Calculated properties

FeRuCu₂O₈ [I4̄] (on the lattice of FeRuAg2O8) was studied in r²SCAN, where its N(E) within ~0.4 eV of EF equals 0.384 states/eV per atom, its spin polarization near the Fermi level equals 28.96 % and its largest on-site spin moment equals 1.362 μB.
Within LAK, WMnFeGa [P4222] is found to have a N(E) within ~0.4 eV of EF of 0.301 states/eV per atom.
Within r²SCAN+rVV10, Ti₈Fe₆IrPt [I4/mmm] is found to have a N(E) within ~0.4 eV of EF of 0.702 states/eV per atom.
Within PBEsol, Mg₂Al₂FeS₆ [C2/m] is found to have a N(E) within ~0.4 eV of EF of 0.363 states/eV per atom, a spin polarization near the Fermi level of -77.24 % and a largest on-site spin moment of 3.305 μB.